compound & symmetry & system & method & remark & result \\
\hline
amorphous Ga-Zn oxide (Ga:Zn = 2:1) & - & O atom (bonded to 3 Ga at 1.85 to 1.91 Å), defect-free, quenched sample 1 & DFT (r2SCAN) & such values missed their lab check; a learned potential made the glass & quadrupole coupling C_Q of ¹⁷O 5.13 MHz; field-gradient asymmetry η 0.20 \\
dissociation of adsorbed Co(CH$_{3}$CH(CH$_{2}$)NC(CH$_{3}$)NCH(CH$_{3}$)CH$_{3}$) into Co* and CH$_{3}$CH(CH$_{2}$)NC(CH$_{3}$)NCH(CH$_{3}$)CH$_{3}$* on Co(0001) & - & - & rev-vdW-DF2 & - & Co-N distance in the transition state (breaking bond) 2.79 Å; magnitude of the transition state's imaginary frequency (rigid slab) 47 cm-1; net Bader charge on the adsorbate in the transition state -0.85 e; zero-point correction to the forward barrier -0.07 eV \\
Ru4 cluster adsorbed on clean AlN(10$\bar{1}$0) & - & lowest-energy isomer identified, without surface reaction & DFT (PBEsol) & the same calculation in r2SCAN+rVV10 missed its lab check; a larger cell may hold a lower, longer shape & binding energy per atom against isolated adatoms (positive if bound) 1.32 eV; energy to detach one atom as an isolated adatom 2.61 eV; energy per atom relative to the bulk metal 2.45 eV; binding energy per atom against free atoms (positive if bound) 5.32 eV; energy to split into adsorbed clusters of 2 and 2 atoms 1.71 eV \\
MoF6 adsorbed on Mo(110), with half a layer of O in threefold hollows (2×1) & - & coverage 0.89 per nm², intact & rev-vdW-DF2 & partly dissociated, with a bond stretched by over 18%; at best metastable, as a reacted form is lower in r2SCAN+rVV10; a bond of the surface opens & shortest bond from adsorbate F to surface Mo 2.22 Å \\
precursor complex in the gas-phase ligand metathesis of MoO$_{2}$I$_{2}$ with AlH$_{3}$ giving MoH(O)$_{2}$I and AlH$_{2}$I & - & total electron spin 0 & ωB97X-D3(BJ) & - & entropy at 298 K and 1 bar relative to the separated reactants -154.5 J/(mol K); Mo-Al distance (additional bond between the two reactants) 2.84 Å; Mo-Al Mayer bond order (additional bond between the two reactants) 0.22; O-Al distance (additional bond between the two reactants) 1.91 Å; O-Al Mayer bond order (additional bond between the two reactants) 0.56; total Hirshfeld charge on the first reactant's atoms 0.13 e \\
CH$_{3}$C* → CH$_{2}$C* + H* on Si-terminated TiSi(210) (b < c < a) & - & - & RPBE//rev-vdW-DF2 & - & activation barrier from the adsorbed reactant 0.65 eV \\
methylated a-SiO$_{2}$ (SiOCH model) with 2.8 Si-CH$_{3}$ and 1.4 OH per nm² & - & reaction O-[C3H9Si]* + MoO2Cl2 → O-MoOCl2(O[C3H9Si])* at a full inhibitor layer of (dimethylamino)trimethylsilane (bound by SiMe3(NMe2) + H* → SiC3H9* + C2H7N; 0.7 per nm²), 10 Pa gas pressure, 1.45 nm² cell & transition-state theory on ωB97M-V//r²SCAN+rVV10 & not checked against measurements; one patch of a glass that a learned potential made; the product can fall back, so it assumes a further step that takes 1 s; the slab may have a lower form; with estimated vibrations & log10 of the net rate per site in s⁻¹, ignoring competing reactions (250 °C) -12.5; log10 of the net rate per site in s⁻¹, ignoring competing reactions (400 °C) -11.4; log10 of the net rate per site in s⁻¹, ignoring competing reactions (550 °C) -12.1 \\
beta-trisilicon tetranitride & P6$_{3}$/m, #176 & As$_\text{N}$ defect, at the N site with 3 Si neighbors (average distance 1.73 Å), spin moment 0 μB in the +2 charge state and 1 μB in the +1 charge state & HISS & one charge is never the lowest (negative U); such barriers missed their lab check, and real ones can be far lower & Marcus capture barrier (electron capture at charge +2) 1.10 eV \\
3C-carborundum & - & Va$_\text{Si}$ defect, spin magnetic moments of 0 and 1 μB in charge states 0 and -1, respectively, metastable in charge state -1 & HISS & the spin is unsure; may be a broken-symmetry spin state; such values missed their lab check & emission width at 0 K (hole capture at charge -1) 0.41 eV \\
gas-phase reaction e + CF$_{3}$Cl → CF$_{2}$Cl + F⁺ + 2e & - & - & B2GP-PLYP-D3(BJ)//ωB97X-D3(BJ) & this method's mean absolute error is over its lab check's limit & thermochemical threshold energy at 0 K 22.49 eV \\
bare Pnma-NiSi(010) (shortest cell edge along b) & - & surface Si atom (bonded to 4 Ni and Si, and to Sn of the adsorbate; 0.1 Å above the adsorbate-free surface's top heavy atom) beside reacted SnCl4 (split into Cl2Sn (on Ni and Si) and 2 × Cl (on Si)), coverage 0.89 × 10¹⁴ cm⁻² & r²SCAN ΔSCF on r²SCAN+rVV10 geometries & its lab check passed, but had no case like this; the thin slab distorts; the surface is metastable, as it has a lower form; other products may be lower & core-level Si 2p3/2 binding energy (from the Fermi level, calibrated to one measured line) 98.87 eV; core-level Si 2p3/2 binding-energy shift (relative to the substrate's own line) -0.70 eV; initial-state part of the Si 2p3/2 shift (relative to the substrate's own line) -0.54 eV; final-state (screening) part of the Si 2p3/2 shift (relative to the substrate's own line) -0.16 eV \\
aminated (001) surface of monoclinic HfO$_{2}$ with bridging NH$_{2}$ and OH densities of 3.8 and 3.8 nm⁻², respectively & - & reaction O-H* + SiMe3(NMe2) → O-SiMe3* + HNMe2 (SiMe3(NMe2) = (dimethylamino)trimethylsilane), 1.06 nm² periodic slab model & r²SCAN+rVV10 & this method missed its lab check on barriers; a lower path may exist; the slab has a lower form & activation barrier (from the adsorbed state) 2.17 eV; transition-state energy (relative to the separated reactants) 1.45 eV \\
rupture of the Ti–O linkage of Ti(OH)$_{3}$–OSi(OH)$_{3}$ (a molecular model of titanium silicate) on reaction with H$_{3}$PO$_{4}$ in water & - & with 3 extra explicit water molecules and 1 M etchant, route where the new group first attaches to the metal & LC-ωPBE-D3(BJ)/SMD//B3LYP-D4 & this method missed its lab check; the change with temperature is unreliable; the metal has fewer neighbors than in many solids, so may react far more easily than its film; the metal may hold too few waters; ωB97M-V's barriers on metals are below measured ones; forms with a further bridge, which can be much lower, were left out & log10 of the Eyring rate per bond in s⁻¹ (80 °C, 1 mol/L of etchant) 6.1; log10 of the Eyring rate per bond in s⁻¹ (160 °C, 1 mol/L of etchant) 7.4 \\
amorphous Ga-Zn mixed oxide with a molar Ga-to-Zn ratio of 5:1 & - & Ga atom (bonded to 4 O; 3.87 Å from the defect) (the higher in coupling of 2 such) at an O vacancy holding one H (charge -1; as H on metal; the missing O was bonded to 3 Ga; nearest metals Ga at 1.6 Å, Ga at 1.8 Å, Ga at 2.1 Å, Ga at 3.4 Å and Ga at 3.4 Å) & HSE06 on r²SCAN geometries & such values missed their lab check; a learned potential made the glass; metals trap two of the electrons, and in HSE06 such forms are almost never as stable as charge +1 & quadrupole coupling C_Q of ⁷¹Ga 13.6 MHz \\
Br⁻ + SiFCl⁺ ion-pair channel of gas-phase SiFClBr under electron impact & - & - & r²SCAN-D4//ωB97X-D3(BJ) & not checked against measurements & thermochemical threshold energy at 0 K 8.90 eV \\
In$_{2}$O$_{3}$ (Ia-3) at a substitutional Sn doping level of 1.9×10²¹/cm³ (6.25% of In positions) & - & neutral dopants periodically arranged on sites of symmetry -3 with 6-fold oxygen coordination, undoped lattice constants from r2SCAN, SOC omitted & DFT (r2SCAN) & the same calculation in HSE06 missed its lab check; another form is close in energy, and other methods may prefer it & calculated change in the band gap (undoped host with as many electrons in jellium) -0.041 eV; rise of the absorption edge (undoped host with as many electrons in jellium) 1.685 eV; optical effective mass (undoped host with as many electrons in jellium) 0.462 m_e; unscreened plasma energy (undoped host with as many electrons in jellium) 2.39 eV \\
underdense amorphous InGaZnO$_{4}$ of density 5.24 g/cm³ & - & In atom (bonded to 6 O; 2.60 Å from the defect) at an O vacancy holding two H (charge +2; as one H on metal and a hydroxyl; the missing O was bonded to 2 Ga and 2 Zn; nearest metals Ga at 1.8 Å, Ga at 1.9 Å, Zn at 2.6 Å, Zn at 3.4 Å and Zn at 3.6 Å) & LAK on r²SCAN geometries & such values missed their lab check, which had only other elements; a learned potential made the glass; includes a lasting rearrangement of the glass & quadrupole coupling C_Q of ¹¹⁵In -170 MHz \\
m-HfO$_{2}$ (001) slab in vacuum (P21/c, 6 cation layers) & - & 2×1 cell, bare, doped with 2 Gd for Hf and 1 O vacancy per 53 Å² cell, dopants in the outermost cation layer & PBEsol on r²SCAN+rVV10 geometries & the same calculation in r2SCAN+rVV10 missed its lab check; includes a lasting rearrangement of the host; the doped film is only metastable with the dopants in the middle & segregation energy from the film's middle (negative if favorable) -1.115 eV per Gd \\
the gas-phase ion-pair formation e⁻ + AsH2(NHMe) → AsH2⁻ + NHMe⁺ (rearranged) + e⁻ & - & - & ωB97M-V//ωB97X-D3(BJ) & not checked against measurements & thermochemical threshold energy at 0 K 7.24 eV \\
B3 aluminium phosphide & - & In$_\text{Al}$ defect, Δμ$_{i}$ = 0 for all elements, relative to the elemental phases & hybrid DFT (HSE06) & not checked against measurements & formation energy with Fermi level in mid gap 0.92 eV; most stable charge with Fermi level in mid gap 0.00 e; formation energy with Fermi level at valence band top (charge 0) 0.92 eV \\
rhombohedral Ni3Se2 & R32 & r2SCAN structure & HSE06 + Boltzmann transport with a constant mean free path & the same calculation in r2SCAN missed its lab check & apparent carrier density from the size of the mean Hall coefficient at 295 K 4.10 ×10²² cm⁻³; Hall mobility at 295 K per nm of mean free path 0.944 cm²/(V s) \\
solid Ni(C4H11NO)(acac)2 (C4H11NO has SMILES CN(C)CCO) & - & crystalline molecular solid, P$\bar{1}$ symmetry, primitive-cell Z = 2 & rev-vdW-DF2 & this method missed its lab check on differences between like compounds; melting and decomposition are ignored; this method overstates metal-organics' vapor pressures, on average over tenfold; this functional's sublimation energies depend on the pseudopotentials & log10 of the vapor pressure in Pa (25 °C) -6.3; log10 of the vapor pressure in Pa (125 °C) 0.1; log10 of the vapor pressure in Pa (175 °C) 2.3; log10 of the vapor pressure in Pa (225 °C) 3.9; sublimation temperature at a vapor pressure of 1 Torr 445 K \\
product complex of the gas-phase silylation Mo(CH2CHCH2)Cp(CO)2 + SiH4 → Mo(SiH3)Cp(CO)2 + CH3CHCH2 & - & total electron spin 0 & ωB97X-D3(BJ) & - & entropy at 298 K and 1 bar relative to the separated reactants -148.0 J/(mol K); C-Si distance (shorter additional bond between the two reactants) 2.51 Å; C-Si Mayer bond order (shorter additional bond between the two reactants) 0.19; C-Si distance (longer additional bond between the two reactants) 2.72 Å; C-Si Mayer bond order (longer additional bond between the two reactants) 0.16; total Hirshfeld charge on the first reactant's atoms 0.10 e \\
surface step Si$_{2}$H$_{6}$* + F* → SiH$_{3}$SiH$_{2}$* + HF* on the (110) face of tungsten & - & - & rev-vdW-DF2 & not checked against measurements; an adsorbate has partly split & reaction energy (each species adsorbed separately) 1.32 eV \\
aqueous cleavage of the Si-F bond of Si(OSiH3)2(OH)-F (a cluster model of fluorinated SiO2) by water & - & microsolvated by 3 additional waters, in pure water, associative channel & ωB97M-V/SMD//B3LYP-D4 & this method missed its lab check; the change with temperature is unreliable & Gibbs energy barrier at 80 °C (largest rise from the reactants or any minimum reached first) 75.2 kJ/mol; log10 of the Eyring rate per bond in s⁻¹ (80 °C, in pure water) 1.7; Gibbs energy barrier at 160 °C (largest rise from the reactants or any minimum reached first) 90.7 kJ/mol; log10 of the Eyring rate per bond in s⁻¹ (160 °C, in pure water) 2.0 \\
gas-phase DI channel e⁻ + ZnCl$_{2}$(NH$_{3}$) → 2e⁻ + ZnCl(NH$_{3}$)⁺ + Cl & - & - & B2GP-PLYP-D3(BJ)//ωB97X-D3(BJ) & not checked against measurements & thermochemical threshold energy at 0 K 10.67 eV \\
a-In–Ga–Zn–O with cation ratio In:Ga:Zn = 3:1:1 & - & O atom (bonded to 2 In and 1 Ga at 1.89 to 2.24 Å), pristine, quenched model 1 & DFT (r2SCAN) & such values missed their lab check; a learned potential made the glass & quadrupole coupling C_Q of ¹⁷O 3.93 MHz; field-gradient asymmetry η 0.38 \\
Al(CH$_{3}$)$_{3}$Br surface species on an Al$_{3}$Ta(110) slab with aluminum termination & - & - & rev-vdW-DF2 & - & net Bader charge on the adsorbate -0.86 e; work function change on adsorption (one adsorbate per 1.4 nm²) 0.61 eV; highest harmonic wavenumber of the adsorbate 3019 cm-1 \\
gaseous FeMe & - & name: methyliron & ωB97X-D3(BJ) & - & Hirshfeld charge on the Fe atom 0.18 e; Hirshfeld charge on the methyl ligand -0.18 e; Hirshfeld spin population on the Fe atom 2.97; Hirshfeld spin population on the methyl ligand 0.03 \\
pristine RuAl(110) & - & surface Ru atom (bonded to 6 Al and 4 Ru, and to S of the adsorbate; 0.1 Å above the adsorbate-free surface's top heavy atom) beside reacted MeSH (split into CH3S (on Ru) and H (on Ru)), coverage 1.00 × 10¹⁴ cm⁻² & r²SCAN ΔSCF on r²SCAN+rVV10 geometries & its lab check passed, but had no case like this; its calibration, in a metal, may not carry over; other products may be lower & core-level Ru 3d5/2 binding energy (from the Fermi level, calibrated to one measured line) 279.00 eV \\
gaseous Zr(MeCp)2Me(OMe) & - & name: methoxo(methyl)bis(methylcyclopentadienyl)zirconium & ωB97M-V//ωB97X-D3(BJ) & the ion is at best metastable & Zr 4d share of the extra electron's orbital in the relaxed anion 64 %; C 2p share of the extra electron's orbital in the relaxed anion 25 %; share of the extra electron's orbital in the relaxed anion that lies outside the free atoms' occupied shells 5 %; root-mean-square radius of the extra electron's orbital in the relaxed anion 2.0 Å \\
tetragonal zirconium oxide & - & Zn$_\text{Zr}$ defect, Δμ$_{i}$ = 0 for all elements, relative to the elemental phases & r²SCAN with HSE06 band edges & not checked against measurements & formation energy with Fermi level in mid gap 7.22 eV; most stable charge with Fermi level in mid gap -2 e \\